First-principles data

Task: estimate the r2SCAN with the gap of VASP's r2SCAN, with independent particles result for Co₄RuBe₂₀Al₄Si (space group R3m, rhombohedral) (gap: own, wavelength: 365, period: 100, width: 30, height: 150).
Answer: film's refractive index n at 365 nm 3.85 and film's extinction coefficient k at 365 nm 2.62

Q: What does r2SCANh give for Zn₁₀Si₉As₄P₁₂Te₄ (space group I4̄, tetragonal)?
A: The electronic permittivity is 9.40, the lowest optical vibration at Γ is 70 cm⁻¹ and the highest vibration at Γ, with the longitudinal shift is 492 cm⁻¹.

Task: estimate the r2SCAN result for Zr₂O₃S (space group P4/nmm, tetragonal).
Answer: net moment 0.00 μB/atom

Task: estimate the r2SCAN result for ScVCrGa (space group F-43m).
Answer: energy of formation -0.19 eV/atom

Task: estimate the Meep, on r2SCAN+rVV10 result for Mo₂IrB₃ (space group Cmcm, orthorhombic) (gap: HSE06, wavelength: 248, period: 100, width: 30, height: 150).
Answer: wire-grid extinction ratio at 248 nm 39.9 dB and wire-grid transmittance at 248 nm 41 %

Task: estimate the r2SCAN result for the (100) facet of RhTiSbO₆ (space group P4₂nm, tetragonal).
Answer: surface energy 1.43 J/m2

Q: What does HSE06 give for ordered CuGaTe₁.₅Se₀.₅ (space group C2, monoclinic)?
A: The theoretical least direct gap is 1.34 eV.

Task: estimate the r2SCAN+rVV10 result for InPo (space group Pm3̄m, cubic).
Answer: net moment 0.00 μB/atom

Task: estimate the r2SCAN, for the best-conducting or the mean polarisation result for rock-salt niobium mononitride (remark: above a zero of ε1 at 3.73 eV that is too damped to count).
Answer: energy of the lowest plasmon for the best-conducting or the mean polarisation 16.24 eV

Q: What does r2SCAN+U give for the (0001) facet of NiPd(BO₃)₂ (space group R3̄, rhombohedral)?
A: The surface energy is 1.23 J/m2.

Task: estimate the r2SCANh result for Ga₂GeS (space group I4̄2d, tetragonal).
Answer: theoretical least direct gap 1.71 eV, theoretical band gap with spin-orbit coupling 1.69 eV, density 4.62 g/cm³ and energy above competing phases 9 meV/atom

Task: estimate the G0W0 from r2SCAN result for TiVO3 (space group R-3) (start: r²SCAN).
Answer: band gap by G0W0 from r2SCAN 0.89 eV, least direct gap within one spin by G0W0 from r2SCAN 1.11 eV, splitting of the conduction edge between the spins by G0W0 from r2SCAN 0.00 eV and splitting of the valence edge between the spins by G0W0 from r2SCAN 0.00 eV

Q: What does HSE06+D3 give for CdZnTeSe (space group R3m)?
A: The net moment is 0.00 μB/atom.

Q: What does r2SCANh give for MgAl₂SiN₄ (space group I4̄2m, tetragonal)?
A: The volume is 10.4 Å³/atom.

Task: estimate the r2SCAN result for CsTi₂SbO₆ (space group R3, rhombohedral).
Answer: net moment 0.00 μB/atom

Q: What does r2SCAN give for Sc₃VO (space group P4/mmm, tetragonal)?
A: The width of the hyperbolic range of photon energy is 0.00 eV, the chroma C* is 2, the lightness L* is 74, the redness a* is 2, the yellowness b* is 2 and the least plasma energy over polarisations is 1.32 eV.